Simulation summary

## Ir deposition on an Ir(100) substrate by thermal ALD with sequential exposures to Ir(C5H7O2)(CO)2 and N2H4, doses: 10 Pa for 2 s then 100 Pa for 10 s, with 5 s purges, acac: acetylacetonate
a mean-field microkinetic model on rev-vdW-DF2 (worse than guessing on published processes) results
remark: this model missed its lab check; the model has no sink for the precursor's carbon, so any that stays limits growth; no sign that the precursor is stable; rests on which adsorbates are assumed to crowd each other; the precursor may go on decomposing, so the real window may end far lower; the film may be impure
highest temperature of the ALD window (scanned from 50 to 400 °C): 400 °C

## thermal (non-plasma) ALD of Cu on Cu(111): CpCu(P(CH3)3) followed by HCHO, doses: 10 Pa for 2 s then 100 Pa for 10 s, with 5 s purges
a mean-field microkinetic model on r²SCAN+rVV10//rev-vdW-DF2 (worse than guessing on published processes) results
remark: this model missed its lab check; the precursor already loosens a ligand as it lands; the model has no sink for the precursor's carbon, so any that stays limits growth; no sign that the precursor is stable
highest temperature of the ALD window (scanned from 50 to 400 °C): 400 °C